## MgRhGe4 (I4/mcm, #140)
r²SCAN results
Mg-site Vzz: -1.79 ×10²¹ V/m²
ηQ(Mg): 0.00
magnitude of the Mg quadrupole coupling constant: 8.62 MHz
highest ν_NQR(Mg): 2.58 MHz
Rh-site Vzz: -2.02 ×10²¹ V/m²
ηQ(Rh): 0.00

## TaNi3S4 (P-43m, #215)
r²SCAN results
bare intraband plasma frequency ħω_p: 1.30 eV
lowest volume plasmon energy Ep: 19.82 eV
solar-weighted absorptance of an optically thick sample: 70 %
daylight transmission at 10 nm thickness: 82 %
average interband ε₂ between 800 and 2500 nm: 12

## Ba2SrRe2N6 (C2/m, #12)
HSE06 results
calculated energy gap: 2.84 eV

## Y4PdIn (F-43m)
r²SCAN results
formation enthalpy: -0.57 eV per atom

## NpMo2O6 (P42/mnm)
r²SCAN+U results
worst-axis ρ0λ: 88.7 ×10⁻¹⁶ Ω m²
spin polarisation of the current: 100 %

## Rb2MgZr2Te6 (C2/m, #12)
r²SCAN+rVV10 results
convex hull distance ΔE_hull: 16 meV/atom
cohesive energy: 3.90 eV per atom
mass density: 4.82 g/cm^3
DFT+SOC formation energy: -1.126 eV per atom

## GaTi5Se8 (P1, #1)
r²SCAN results
Ga 4s orbital occupancy per atom: 1.8
DOS-weighted average of E − EF over occupied Ga 4s states: -5.00 eV
Ga 4p orbital occupancy per atom: 1.0
Ti 3d orbital occupancy per atom: 2.8
DOS-weighted average of E − EF over occupied Ti 3d states: -2.65 eV
Se 4p orbital occupancy per atom: 4.6

## KCa(CO3)F (P-6m2, #187)
r²SCAN results
C11: 110 GPa
C12: 37.1 GPa
C13: 29.5 GPa
C33: 123 GPa
C44: 22.1 GPa

## Mn3AlC2 (P63/mmc)
r²SCAN results
⟨q_Bader⟩(Mn): 0.78 e
⟨q_Bader⟩(Al): 0.35 e
⟨q_Bader⟩(C): -1.34 e

## Tl3CuMn2Cl9 (C2/m, #12)
r²SCAN+U results
conduction-band effective mass: 0.73 m0

## YCo2B2 (C2/c)
r²SCAN results
Y 4d orbital occupancy per atom: 2.1
DOS-weighted average of E − EF over occupied Y 4d states: -2.81 eV
Co 3d orbital occupancy per atom: 7.8
DOS-weighted average of E − EF over occupied Co 3d states: -1.99 eV
B 2p orbital occupancy per atom: 2.6
DOS-weighted average of E − EF over occupied B 2p states: -3.78 eV

## ScIr2Ga (P4/mmm, #123)
r²SCAN results
plasma energy ħω_p: 3.19 eV
Fermi velocity vF (rms): 5.57 ×10⁵ m/s
electrical resistivity times electron MFP: 31.5 ×10⁻¹⁶ Ω m²
min. plasma freq.: 2.78 eV
Drude plasma energy (maximum over directions): 3.88 eV
product of resistivity and electron mean free path along the most favourable axis: 20.9 ×10⁻¹⁶ Ω m²